Simulation summary

LaAuZn2Sn (No. 107) (on the lattice of SrAuZn2Sn) was studied in r2SCAN, where its electron-phonon resistivity at 300 K equals 29.7 μΩ·cm.

Within PBEsol, cubic Laves phase LuIr2 is found to have an electron-phonon resistivity at 300 K of 74.3 μΩ·cm.

ZrReSi (No. 189) was studied in r2SCAN, where its electron-phonon resistivity at 300 K equals 46.8 μΩ·cm.

Ru2Ti2CN (Pm) was studied in r2SCAN (remark: doubtful), where its electron-phonon resistivity at 300 K equals 132.3 μΩ·cm.